Simulation summary

cubic gallium(III) antimonide (GaSb) [F-43m], zirconium replacing gallium at the intrinsic stacking fault on the (111) plane, q = +1; HSE06 on r2SCAN geometries (remark: not checked against measurements); segregation energy (on the site nearest the fault plane, negative if bound, from the side of the polar fault on which the guest's energy is lower) -0.147 eV
hexagonal aluminium nitride (AlN) [P6_3mc], Sb substituting for N at the I2 intrinsic stacking fault on (0001), q = 0; HSE06 on r2SCAN geometries (remark: not checked against measurements); segregation energy (on the site nearest the fault plane, negative if bound) -0.445 eV
cubic molybdenum (Mo) [Im-3m], Pb_Mo at the unstable stacking fault along the 1/2[1-11] slip path on (110); RPBE on r2SCAN geometries (remark: not checked against measurements); segregation energy (on the site nearest the fault plane, negative if bound) -0.911 eV
hexagonal gallium(III) nitride (GaN) [P6_3mc], In_Ga at the (11-20) prismatic stacking fault, R = 1/2[1-101], q = 0; HSE06 on r2SCAN geometries (remark: not checked against measurements); segregation energy (on the site nearest the fault plane, negative if bound) -0.105 eV